With DFT-PBEsol, we obtain for a neutral missing sulfur atom (V_S) (site 1 of 3) in a sheet of Hf2S3Te (36 atoms per supercell) (remark: doubtful) an electron work function of 4.72 eV.